At the HSE06 level, KNa4CuO2Se in P4/mmm, #123 shows a V/N of 21 A^3/atom. According to PBE0-1/3, LiCuIn2Te2Se2 in Fmm2, #42 has a transverse sound velocity vt of the polycrystalline aggregate of 1.891 km/s and a Debye temperature derived from elastic moduli of 206.8 K.